Calculated properties

Hf(NH3)F2 adsorbed on Hf/N-terminated HfN(100) / r2SCAN+rVV10//rev-vdW-DF2 (remark: the same calculation in rev-vdW-DF2 missed its lab check; some starts fell apart, so it may be short-lived) / formation energy (against Hf(s), HF(g), NH3(g) and H2(g)): -5.84 eV
CHCC adsorbed on Ir(100) / RPBE//rev-vdW-DF2 (remark: the same calculation in rev-vdW-DF2 missed its lab check) / formation energy (against CH4(g) and H2(g)): 4.75 eV
H_i point defect near the interface of a-Al2O3 on a-SiO2, amorphous SiO2 layer, 4.7 Å away from interface 1, bonded to 1 oxygen when the charge is +1 and to 1 silicon when it is -1, Fermi level at the top of the valence band of amorphous Al2O3, with respect to H2 molecules / HSE06 (remark: one site in one model; includes a wider rearrangement of the stack; not checked against measurements) / formation energy (charge +1): -3.00 eV
hydrogen atom adsorbed on Ni/Si-terminated NiSi (111) with a prior H coverage of 2.6 per nm², supercell area of 1.16 nm² / rev-vdW-DF2 (remark: this method missed its lab check on clean surfaces) / formation energy (against H2(g)): -0.22 eV / change in adsorption energy from the clean surface (positive if weaker): 0.39 eV
Ru(CH3NC(CH3)NCH2) adsorbed on Al/Ru-terminated RuAl(110) / rev-vdW-DF2 (remark: this method missed its lab check) / formation energy (against Ru(s), CH4(g), NH3(g) and H2(g)): 4.41 eV
CH2OH adsorbed on Mo(321) with an Cl precoverage of 7.2 nm⁻², supercell area of 1.11 nm² / RPBE//rev-vdW-DF2 (remark: the same calculation in rev-vdW-DF2 missed its lab check on clean surfaces) / formation energy (against CH4(g), H2O(g) and H2(g)): 1.94 eV / change in adsorption energy from the clean surface (positive if weaker): 0.96 eV
Me-amd adsorbed on Ru(10-15) precovered with 17.7 Si per nm², 1.35 nm² cell, Me-amd: N,N'-dimethylacetamidinate / RPBE//rev-vdW-DF2 (remark: the same calculation in rev-vdW-DF2 missed its lab check on clean surfaces; the surface itself rearranges; the layer rearranges into a lower form than its reference; the layer is metastable) / formation energy (against CH4(g), NH3(g) and H2(g)): 4.29 eV / change in adsorption energy from the clean surface (positive if weaker): 0.26 eV
AlI4 on Al-terminated ZrAl3(110) with the ZrAl₃-type (D0₂₃) structure / rev-vdW-DF2 (remark: this method missed its lab check; some starts fell apart, so it may be short-lived) / formation energy (against Al(s), HI(g) and H2(g)): -5.91 eV
SiH2I adsorbed on the C6H6-precovered, Si-terminated C54-TiSi2(111) surface (1.7 C6H6/nm²), supercell area of 1.82 nm² / RPBE//rev-vdW-DF2 (remark: the same calculation in rev-vdW-DF2 missed its lab check on clean surfaces) / formation energy (against SiH4(g), HI(g) and H2(g)): -0.84 eV
single indium vacancy near the interface of fully strained In0.5Ga0.5As on (001)-oriented InP, 5.1 Å into the In0.5Ga0.5As from interface 1, at a site bonded to 4 As, Fermi level at the VBM of In0.5Ga0.5As, against tetragonal In / r2SCAN (remark: one site in one model; the defect moves or rebonds away from this site; not converged with the cell's size; not checked against measurements) / formation energy (charge +1): 3.07 eV
COOH on CO-precovered Rh(211) (9.4 CO/nm²), supercell area of 1.07 nm² / rev-vdW-DF2 (remark: this method missed its lab check on clean surfaces; the layer rearranges into a higher form than its reference, and a lower one may exist) / formation energy (against H2O(g), CH4(g) and H2(g)): 1.66 eV / change in adsorption energy from the clean surface (positive if weaker): 0.70 eV
interstitial O in amorphous In-Ga-Zn oxide (In:Ga:Zn = 3:1:2), mean over sites, Fermi level at the conduction band minimum, against ½O2 / HSE06 (relaxed in HSE06) (remark: a learned potential made the glass; not checked against measurements, and a related check on crystals missed) / formation energy (charge -2): -0.64 eV
interstitial H near the interface of nitrided SiO2 on Si(110), 0.5 Å from interface 1 on the amorphous SiO2 side, Fermi level at the Si VBM, H2 molecules as reference, 1 N neighbours (q = +1), 1 Si neighbours (q = -1) / HISS (remark: one site in one model; the H stays a proton, with its electrons on the stack's own atoms; not checked against measurements) / formation energy (charge 0): 1.22 eV
interstitial H near the Al2O3–GaAs(001) interface (As-terminated GaAs), 8.8 Å into the GaAs from interface 1, the upper As-terminated (001) face of GaAs against Al2O3, bonded to 1 As + 1 Ga at charge +1, bonded to 1 Ga at charge -1, Fermi level at the VBM of GaAs, against H2 molecules / HISS (remark: one site in one model; not checked against measurements) / formation energy (charge +1): 0.62 eV / formation energy (charge 0): 2.07 eV / formation energy (charge -1): 2.67 eV
CHCHCCC adsorbed on Co/Si-terminated CoSi2(110) / r2SCAN+rVV10//rev-vdW-DF2 (remark: the same calculation in rev-vdW-DF2 missed its lab check) / formation energy (against CH4(g) and H2(g)): 6.71 eV
single H atom bound to the Si-terminated tetragonal WSi2(112) slab already carrying 12.9 O adatoms per nm², supercell area of 1.24 nm² / rev-vdW-DF2 (remark: this method missed its lab check on clean surfaces; the surface itself rearranges; may include a further rebuilding of the surface) / formation energy (against H2(g)): -0.42 eV / change in adsorption energy from the clean surface (positive if weaker): 0.16 eV